First-principles data

DFT-LDA run on Al1 P1 S4 in I222, orthorhombic, +2.4% biaxial strain parallel to (001), zero out-of-plane strain finished: frequency of the lowest Γ-point optical mode (negative values denote imaginary frequencies) = 64.11 cm-1
HSE06+D3(BJ)-ATM run on O6 Sn1 Sr2 Ti1 in P4/mmm, tetragonal, pressurized to 2 GPa finished: computed bandgap = 3.48 eV
PET-OMat-S (machine-learned potential) run on Cd1 N1 Sb1 Zr1 in P3m1, trigonal finished: frequency of the lowest Γ-point optical mode (negative values denote imaginary frequencies) = 50.11 cm-1
PET-OMAD-S (machine-learned potential) run on C6 Nb1 Ta4 Ti1 in Cm, monoclinic finished: incompressibility = 289 GPa